Computed values

- model ruthenium native oxide, disordered RuO$_2$ on Ru(0001), OH density 3.8 per nm², reaction hexyne → C6H10* (in which its C bonds to the surface's O; hexyne = 3-hexyne), 1.57 nm² of surface per supercell: r²SCAN+rVV10 (remark: not checked against measurements; one patch of a glass that a learned potential made) reaction energy (from the separated reactants to the adsorbed products, with the surface annealed) -3.35 eV
- clean Cu(111) surface, reaction TiBr4 → TiBr3* + Br* at a full inhibitor layer of butanethiol (bound by BuSH → C4H9S* + ½ H2; 6.1 per nm²), 1.48 nm² of surface per supercell: r²SCAN+rVV10 (remark: not checked against measurements; a product has no bond to the surface, and might desorb; includes a rearrangement of the surface; the inhibitors move aside, over an unknown barrier) reaction energy (from the separated reactants to the adsorbed products) -0.51 eV
- bare (010) surface plane of NiSi (Pnma indexing, shortest cell edge along b), reaction Ru(dmbd)(CO)3 → C9H9O3Ru* + H* (by C-H scission; Ru(dmbd)(CO)3 = tricarbonyl(2,3-dimethylbutadiene)ruthenium), 1.13 nm² of surface per supercell: RPBE//r²SCAN+rVV10 (remark: not checked against measurements; the slab has a lower form) reaction energy (from the separated reactants to the adsorbed products, with the surface annealed) 0.72 eV
- native oxide of tungsten, modeled as amorphous WO$_3$ with 4.1 OH per nm², reaction O-[C5H13O2Si]* + MoCl5 → O-MoCl4* + [C5H13O2Si]Cl at a full inhibitor layer of trimethoxy(propyl)silane (bound by Si(nPr)(OMe)3 + H* → SiC5H13O2* + CH4O; 2.0 per nm²), less one molecule per cell,, 1.46 nm² of surface per supercell: HSE06-D3(BJ)//r²SCAN+rVV10 (remark: not checked against measurements; one patch of a glass that a learned potential made) reaction energy (from the separated reactants to the adsorbed products) -0.59 eV
- H-capped germanium (100)-(2×1) surface, one H on each atom of the dimers, reaction Ru(EtCp)2 → Ru(EtCp)* + EtCp* (with further changes of bonds; Ru(EtCp)2 = bis(ethylcyclopentadienyl)ruthenium), 1.28 nm² of surface per supercell: HSE06-D3(BJ)//r²SCAN+rVV10 (remark: not checked against measurements; other bonds change too) reaction energy (from the separated reactants to the adsorbed products, with the surface annealed) 0.30 eV
- hydroxyl-covered hexagonal La$_2$O$_3$(0001) (OH coverage 10.0 nm⁻²), reaction MoO2Cl2 → MoO2Cl* + Cl* at a full inhibitor layer of butanethiol (bound by BuSH + OH* → C4H9S* + H2O; 5.8 per nm²), less one molecule per cell,, 1.20 nm² of surface per supercell: optB88-vdW//r²SCAN+rVV10 (remark: not checked against measurements; in the adsorbed product the ligand only bridges to the surface; the slab has a lower form; the surface has many forms, and lower ones may exist) reaction energy (from the separated reactants to the adsorbed products) -0.86 eV
- amorphous HfO2 with 6.7 OH per nm², reaction O-H* + HfCp(OMe)3 → O-Hf(C5H5)(OMe)2* + MeOH (HfCp(OMe)3 = (cyclopentadienyl)trimethoxohafnium) at a full inhibitor layer of aniline (bound by aniline + OH* → C6H6N* + H2O; 4.2 per nm²), 1.19 nm² cell: HSE06-D3(BJ)//r²SCAN+rVV10 (remark: not checked against measurements; a surface atom is drawn up, over an unknown barrier; one patch of a glass that a learned potential made) reaction energy (from the separated reactants to the adsorbed products) 0.93 eV, reaction energy (from the separated reactants to the separated products) 1.39 eV
- clean Ru(0001) surface, reaction C8H10N* + H2O → PhNMe2 + OH* at a full inhibitor layer of N,N-dimethylaniline (bound by PhNMe2 → C8H10N* + ½ H2; 1.9 per nm²), 1.57 nm² of surface per supercell: r²SCAN+rVV10 (remark: this method missed its lab check on layers' densities and losses) reaction energy (from the separated reactants to the adsorbed products) -0.67 eV, reaction energy (from the separated reactants to the separated products) 1.49 eV, desorption energy of the gaseous product 2.16 eV
- clean W(110) surface, reaction [C4H9S]* + HfCl4 → Cl* + [C4H9S]HfCl3* at a full inhibitor layer of butanethiol (bound by BuSH → C4H9S* + ½ H2; 6.1 per nm²), less one molecule per cell,, 1.48 nm² of surface per supercell: optB88-vdW//r²SCAN+rVV10 (remark: not checked against measurements; the reference layer relaxed to a lower form) reaction energy (from the separated reactants to the adsorbed products) -0.96 eV, reaction energy (from the separated reactants to the separated products) 1.65 eV
- (NH$_2$ + H)/Si(100)-(2×1) (1 NH$_2$ and 1 H per dimer, all NH$_2$ on the same side of the row), reaction [C4H9S]* + MoCl5 → Cl* + [C4H9S]MoCl4 at a full inhibitor layer of butanethiol (bound by BuSH + NH2* → C4H9S* + NH3; 3.4 per nm²), 1.18 nm² of surface per supercell: r²SCAN+rVV10 (remark: not checked against measurements) reaction energy (from the separated reactants to the adsorbed products) -1.07 eV, reaction energy (from the separated reactants to the separated products) -0.37 eV
- H-terminated Si$_{0.5}$Ge$_{0.5}$(100)-(2×1) (one H per dimer atom), reaction Ge-H* + MoCl5 → Ge-MoCl4* + HCl, 1.22 nm² of surface per supercell: r²SCAN+rVV10 (remark: not checked against measurements; one random arrangement of the alloy) reaction energy (from the separated reactants to the adsorbed products) -0.68 eV, reaction energy (from the separated reactants to the separated products) -0.52 eV, desorption energy of the gaseous product 0.16 eV
- hydroxylated m-ZrO$_2$(-111) with 4.5 bridging OH/nm², reaction MoCl5 → MoCl4* + Cl* at a full inhibitor layer of ethanol (bound by EtOH + OH* → C2H5O* + H2O; 4.5 per nm²), 1.33 nm² of surface per supercell: HSE06-D3(BJ)//r²SCAN+rVV10 (remark: not checked against measurements; in the adsorbed product the ligand only bridges to the surface) reaction energy (from the separated reactants to the adsorbed products) -1.55 eV
- AlN(0001), with NH2 on three in four of the top Al atoms and NH3 on the rest, carrying the product of N-H* + MoO2Br2 → N-MoO2Br* + HBr, reaction MoO2Br* + H2 → MoHO2* + HBr, 1.00 nm² cell: ωB97M-V//r²SCAN+rVV10 (remark: not checked against measurements; the polar slab has an unscreened field; the precursor's own reaction is doubtful) reaction energy (from the separated reactants to the separated products) 1.32 eV
- a-InGaZnO$_4$ with an OH site density of 6.9 sites/nm², reaction Ru(PhEt)(Et-chd) → Ru(PhEt)* + Et-chd (Ru(PhEt)(Et-chd) = (1-ethyl-1,4-cyclohexadiene)(ethylbenzene)ruthenium), 1.16 nm² of surface per supercell: HSE06-D3(BJ)//r²SCAN+rVV10 (remark: not checked against measurements; one patch of a glass that a learned potential made; the slab has a lower form) reaction energy (from the separated reactants to the adsorbed products) -0.43 eV, reaction energy (from the separated reactants to the separated products) 0.47 eV, reaction energy (from the separated reactants to the separated products, with the surface annealed) 0.16 eV, desorption energy of the gaseous product 0.91 eV
- a-Al$_2$O$_3$ with an OH site density of 7.2 sites/nm², reaction [C2H3O2]* + MoO2(acac)2 → acac* + [C2H3O2]MoO2(acac)* (MoO2(acac)2 = bis(acetylacetonato)dioxomolybdenum) at a full inhibitor layer of acetic acid (bound by AcOH + OH* → C2H3O2* + H2O; 5.4 per nm²), 1.11 nm² of surface per supercell: rev-vdW-DF2//r²SCAN+rVV10 (remark: not checked against measurements; one patch of a glass that a learned potential made; the reference layer relaxed to a lower form; the slab has a lower form) reaction energy (from the separated reactants to the adsorbed products) 0.62 eV
- wurtzite-type CoO(0001) surface with a bridging OH coverage of 5.7 nm⁻² (model of the native oxide of Co), reaction MoO2Cl2 → MoO2Cl* + Cl* at a full inhibitor layer of acetylacetone (enol) (bound by Hacac + OH* → C5H7O2* + H2O; 2.8 per nm²), less one molecule per cell,, 1.40 nm² of surface per supercell: r²SCAN+rVV10 (remark: not checked against measurements) reaction energy (from the separated reactants to the adsorbed products) -2.72 eV
- bare TiSi$_2$ (C54) (001), reaction Hf(MeCp)2Me(OMe) → Hf(MeCp)2(OMe)* + Me* (Hf(MeCp)2Me(OMe) = methoxo(methyl)bis(methylcyclopentadienyl)hafnium), 1.57 nm² of surface per supercell: r²SCAN+rVV10 (remark: not checked against measurements; other bonds change too; the slab has a lower form) reaction energy (from the separated reactants to the adsorbed products) -2.63 eV
- amorphous MoO$_3$ with 4.1 OH/nm² (model of the native oxide on Mo), reaction O-H* + Ru(EtCp)2 → O-Ru(EtCp)* + EtCpH (Ru(EtCp)2 = bis(ethylcyclopentadienyl)ruthenium) at a full inhibitor layer of aniline (bound by aniline + OH* → C6H6N* + H2O; 2.7 per nm²), 1.46 nm² of surface per supercell: r²SCAN+rVV10 (remark: not checked against measurements; a surface atom is drawn up, over an unknown barrier; one patch of a glass that a learned potential made) reaction energy (from the separated reactants to the adsorbed products) 0.80 eV, reaction energy (from the separated reactants to the separated products) 1.73 eV
- a-SiO$_2$ with an OH site density of 4.1 sites/nm², reaction O-H* + Ru(EtCp)2 → O-Ru(EtCp)* + EtCpH (Ru(EtCp)2 = bis(ethylcyclopentadienyl)ruthenium) at a full inhibitor layer of (dimethylamino)dimethyl(octyl)silane (bound by SiMe2(nOct)(NMe2) + H* → SiC10H23* + C2H7N; 2.8 per nm²), less one molecule per cell,, 1.45 nm² of surface per supercell: HSE06-D3(BJ)//r²SCAN+rVV10 (remark: not checked against measurements; one patch of a glass that a learned potential made; the reference layer relaxed to a lower form; the slab has a lower form) reaction energy (from the separated reactants to the adsorbed products) 1.19 eV
- pristine TiN(100), reaction [C4H9S]* + AlH3(NMe3) → H* + [C4H9S]AlH2(NMe3) (AlH3(NMe3) = trihydrido(trimethylamine)aluminium) at a full inhibitor layer of butanethiol (bound by BuSH → C4H9S* + ½ H2; 5.6 per nm²), 1.78 nm² of surface per supercell: optB88-vdW//r²SCAN+rVV10 (remark: not checked against measurements; other bonds change too; the reference layer relaxed to a lower form) reaction energy (from the separated reactants to the adsorbed products) 0.91 eV, reaction energy (from the separated reactants to the separated products) 1.01 eV
- bare Mo(110), reaction HfCp2Me2 → Hf(C5H5)2Me* + Me* (HfCp2Me2 = bis(cyclopentadienyl)dimethylhafnium), 1.12 nm² cell: optB88-vdW//r²SCAN+rVV10 (remark: not checked against measurements; other bonds change too) reaction energy (from the separated reactants to the adsorbed products) -1.77 eV
- Co(0001) at full monolayer H* coverage on fcc sites, reaction Ru(EtCp)2 → C14H17Ru* + H* (by C-H scission; Ru(EtCp)2 = bis(ethylcyclopentadienyl)ruthenium), 0.84 nm² of surface per supercell: r²SCAN+rVV10 (remark: not checked against measurements) reaction energy (from the separated reactants to the adsorbed products) 0.96 eV
- clean Rh(111) surface, reaction [C6H5N]H* + Ru(EtCp)2 → [C6H5N]Ru(EtCp)* + EtCpH (Ru(EtCp)2 = bis(ethylcyclopentadienyl)ruthenium) at a full inhibitor layer of aniline (bound by aniline → C6H6N* + ½ H2; 3.0 per nm²), less one molecule per cell,, 0.99 nm² of surface per supercell: rev-vdW-DF2//r²SCAN+rVV10 (remark: not checked against measurements; its electronic state is in doubt; r2SCAN+rVV10's magnetism here may be an artefact) reaction energy (from the separated reactants to the adsorbed products) 1.10 eV
- Cu2O(100) with 5.6 bridging OH per nm² (a model of copper's native oxide), carrying the product of CoCp(CO)2 → C7H4CoO2* + H* (by C-H scission), reaction Co(CO)2(C5H4)* + H2 → Co(CO)(C5H4)(H2)* + CO (with the co-reactant's H-H bond parted), 1.43 nm² of surface per supercell: HSE06-D3(BJ)//r²SCAN+rVV10 (remark: not checked against measurements; the precursor's own reaction is doubtful) reaction energy (from the separated reactants to the adsorbed products) 0.73 eV, reaction energy (from the separated reactants to the separated products) 1.00 eV, reaction energy (from the separated reactants to the separated products, with the surface annealed) 0.87 eV, desorption energy of the gaseous product 0.27 eV
- clean Pt(111) surface, reaction [C4H9O3P]H* + Hf(NMe2)4 → [C4H9O3P]Hf(NMe2)3* + HNMe2 (Hf(NMe2)4 = tetrakis(dimethylamido)hafnium) at a full inhibitor layer of butylphosphonic acid (bound by BuPO3H2 → PC4H10O3* + ½ H2; 4.8 per nm²), less one molecule per cell,, 1.67 nm² of surface per supercell: rev-vdW-DF2//r²SCAN+rVV10 (remark: not checked against measurements; the reference layer relaxed to a lower form) reaction energy (from the separated reactants to the adsorbed products) -2.57 eV, reaction energy (from the separated reactants to the separated products) -1.53 eV
- amorphous Ta2O5 with 4.7 OH per nm², carrying the product of Mo(cht)(CO)3 → Mo(cht)(CO)2* + CO, reaction Mo(cht)(CO)2* + H2 → Mo(cht)(CO)(H2)* + CO, 1.27 nm² cell: optB88-vdW//r²SCAN+rVV10 (remark: not checked against measurements; one patch of a glass that a learned potential made; the slab has a lower form) reaction energy (from the separated reactants to the adsorbed products) 1.02 eV, reaction energy (from the separated reactants to the separated products) 1.51 eV, desorption energy of the gaseous product 0.49 eV
- clean Ta(110) surface, reaction Ru(EtCp)2 → Ru(EtCp)* + EtCp* (Ru(EtCp)2 = bis(ethylcyclopentadienyl)ruthenium), 1.23 nm² of surface per supercell: rev-vdW-DF2//r²SCAN+rVV10 (remark: not checked against measurements) reaction energy (from the separated reactants to the adsorbed products) -4.65 eV
- clean distorted cubic-phase TaN(100), reaction MoO2Cl2 → MoO2Cl* + Cl* at a full inhibitor layer of pyridine (bound by pyridine → C5H4N* + ½ H2; 5.2 per nm²), less one molecule per cell,, 1.54 nm² of surface per supercell: optB88-vdW//r²SCAN+rVV10 (remark: not checked against measurements; its electronic state is in doubt; the ideal slab's distortion is peculiar to this cell) reaction energy (from the separated reactants to the adsorbed products) -2.85 eV
- clean Ir(111) surface, reaction Ru(EtCp)2 → Ru(EtCp)* + EtCp* (Ru(EtCp)2 = bis(ethylcyclopentadienyl)ruthenium), 1.02 nm² of surface per supercell: optB88-vdW//r²SCAN+rVV10 (remark: not checked against measurements) reaction energy (from the separated reactants to the adsorbed products, with the surface annealed) -2.93 eV
- W-terminated WC(0001), bare, reaction Mo(CO)6 → MoC4O4* + CO* + CO*, 0.88 nm² of surface per supercell: RPBE//r²SCAN+rVV10 (remark: not checked against measurements; other bonds change too) reaction energy (from the separated reactants to the adsorbed products, with the surface annealed) -2.39 eV